Calculated properties

Calculations on BaAlO2(O2) (space group P-1) with r2SCAN (remark: the magnetic order is undecided) yield a magnetic moment of 0.08 μB per atom.

Calculations on RuTaO5 (space group P2/c) with r2SCAN+rVV10 yield a magnetic moment of 0.00 μB per atom.

With r2SCAN, we obtain for Ag2RhHfO5 (space group P-1) (remark: the magnetic order is undecided) a magnetic moment of 0.00 μB per atom.

Calculations on LaNbS4 (space group P-1) with r2SCAN+rVV10 yield a magnetic moment of 0.00 μB per atom.

Calculations on Ni23P6 (space group Fm-3m) with PBEsol yield a magnetic moment of 0.00 μB per atom.

With r2SCAN, we obtain for Nb2Cu2B (space group C2/m) a magnetic moment of 0.00 μB per atom.

With r2SCAN+U, we obtain for Ti3O2 (space group I4/mmm) a magnetic moment of 0.00 μB per atom.

With HSE06, we obtain for MgNiFeRuO6 (space group R3) a magnetic moment of 0.60 μB per atom.

With r2SCAN, we obtain for Ti2MnFe3 (space group R-3m) a magnetic moment of 1.14 μB per atom.

Calculations on MgB50C2 (space group P-4) with r2SCAN yield a magnetic moment of 0.00 μB per atom.

With HSE06, we obtain for Na2CuCoF6 (space group P21/c) a magnetic moment of 0.00 μB per atom.

Calculations on LiScBeP2 (space group P3m1) with r2SCAN yield a magnetic moment of 0.00 μB per atom.

Calculations on IrMoO5 (space group C2/c) with r2SCAN+rVV10 (remark: the magnetic order is undecided) yield a magnetic moment of 0.03 μB per atom.

Calculations on PbTiO3 (space group R-3) with r2SCAN+U+rVV10 yield a magnetic moment of 0.00 μB per atom.

With HSE06+D3, we obtain for NiTe7O15 (space group P1) a magnetic moment of 0.09 μB per atom.

Calculations on Nb2SiO5 (space group P-1) with r2SCAN yield a magnetic moment of 0.06 μB per atom.

With r2SCAN, we obtain for Cs10MoAs14O2S2I2 (space group P1) a magnetic moment of 0.00 μB per atom.

With r2SCAN, we obtain for Hf2Ga2N (space group P-1) a magnetic moment of 0.00 μB per atom.

Calculations on YNbF6 (space group Fm-3m) with r2SCAN yield a magnetic moment of 0.00 μB per atom.

With r2SCAN, we obtain for SrV2O4Se2 (space group P1) (remark: the magnetic order is undecided) a magnetic moment of 0.33 μB per atom.

With r2SCAN, we obtain for ZrTa5C2 (space group P4/mmm) a magnetic moment of 0.00 μB per atom.

Calculations on NiCrO3 (space group P-1) with r2SCAN+U (remark: the magnetic order is undecided) yield a magnetic moment of 0.00 μB per atom.

With r2SCAN, we obtain for Ba2CrMn2P2O2 (space group P4/mmm) a magnetic moment of 0.00 μB per atom.

With r2SCAN, we obtain for CaMgNb2O6 (space group P42/nmc) a magnetic moment of 0.00 μB per atom.

With r2SCAN+rVV10, we obtain for ZnBe2S3 (space group Cmc2_1) a magnetic moment of 0.00 μB per atom.

With r2SCAN, we obtain for CdGa2O2 (space group C2/m) a magnetic moment of 0.00 μB per atom.

With r2SCAN, we obtain for AuInHfF6 (space group P21) a magnetic moment of 0.00 μB per atom.

With r2SCAN+U, we obtain for Ga2CrO5 (space group C2/m) (remark: the magnetic order is undecided) a magnetic moment of 0.25 μB per atom.

Calculations on Lu4Y8Fe4GaPb (space group Immm) with r2SCAN yield a magnetic moment of 0.00 μB per atom.

Calculations on Fe2P-type Pt2Ge with r2SCAN yield a magnetic moment of 0.00 μB per atom.

With r2SCAN+U, we obtain for MnCrOF2 (space group Ibca) a magnetic moment of 0.00 μB per atom.

With r2SCAN+rVV10, we obtain for CuHgPCl (space group C2/m) a magnetic moment of 0.00 μB per atom.